DFT results

(1 1 0)-oriented Fe8Si surface [I4/mmm, No. 139], film 10.3 angstroms in thickness by PBEsol -> net magnetic moment μ 2.0 μ_B/atom